DFT results

Calculations on a Sb atom occupying a Si lattice site in GeSiO4 (P-421m) (1 in 4) with mBJ yield a calculated width of the largest electronic gap close to EF of 2.769 eV and a calculated HOMO-LUMO energy gap ΔEHL of 0.000 eV.

With PW91, we obtain for a Pb atom occupying an In lattice site (site 1 of 4) in Al3In5P7As (Cm) (20% Pb) a calculated width of the largest electronic gap close to EF of 0.321 eV and a calculated HOMO-LUMO energy gap ΔEHL of 0.000 eV.

Calculations on Cd substituting for Bi in BiSbSe3 (R3m) (under -0.5% of biaxial strain in the (0001) plane, 25% Cd) with LDA yield a calculated width of the largest electronic gap close to EF of 0.266 eV and a calculated HOMO-LUMO energy gap ΔEHL of 0.000 eV.

With PBEsol+D3, we obtain for a Ge atom occupying an As lattice site in Al2PAs (R3m) (under -1.2% of biaxial strain in the (0001) plane ({111} on the underlying cubic axes), 25% Ge) a calculated width of the largest electronic gap close to EF of 0.520 eV and a calculated HOMO-LUMO energy gap ΔEHL of 0.000 eV.